With r2SCAN+rVV10, we obtain for the Mn adatom on single-layer 1T-ZrS₂ (remark: may depend on the cell and k-mesh) a shortest adatom–S bond length at the saddle point of the hop with the lowest activation energy of 2.24 Å, a vertical distance above the clean surface's outermost atom at the saddle of the minimum-barrier hop of 1.06 Å, a Bader partial charge at the lowest-barrier hop's transition state of 0.99 e and an absolute Hirshfeld spin moment of the adatom at the saddle point of the easiest hop of 4.20 μ_B.